First-principles data

At the r2SCAN level, skutterudite ThOs4As12 (at 600 K) shows a cutoff frequency for 50% of the phonon heat transport in 100 nm grains of 79 1/cm and a cutoff frequency for 90% of the phonon heat transport in 100 nm grains of 196 1/cm.